We ran DFT (PBEsol) on cubic HfNbAl4 [F-43m] and found that its bulk modulus B is 135 GPa.
When tetragonal Ag3CuCl4 [I-42m] is calculated with MACE-MPA-0 (machine-learned potential), the bulk modulus B is 35 GPa.
We ran DFT (PBEsol) on trigonal Cs2CaMnBr6 [P-3m1] and found that its bulk modulus B is 11 GPa.
We ran HSE06 hybrid DFT on tetragonal CdRu2Al3 [P4/mmm] and found that its bulk modulus B is 121 GPa.
When tetragonal VMo2W3 [P4/mmm] is calculated with DFT (PBEsol), the bulk modulus B is 290 GPa.
We ran B3LYP on CdTiWO6 [P312] and found that its bulk modulus B is 125 GPa.
We ran HSE06 hybrid DFT on Ti2WPd [P4/mmm] and found that its bulk modulus B is 186 GPa.
We ran GFN1-xTB (tight binding) on tetragonal In4AlP4As [I-4m2] and found that its bulk modulus B is 66 GPa.